DFT results

monoclinic La₂YC₆ (C2/m); r2SCAN meta-GGA; width of the clear window above the lowest plasmon: 0.12 eV; width of the hyperbolic range of photon energy: 0.00 eV; chroma C*: 51; lightness L*: 88; redness a*: -4; yellowness b*: 51
Ga2SiSe (I-42d); r2SCANh; formation energy: -0.33 eV/atom
Sc3InS6 (R3); r2SCAN meta-GGA; volume: 21.5 Å³/atom
monoclinic Nb₅Se₈ (C2/m); DFT-LDA; net magnetic moment: 0.00 μB/atom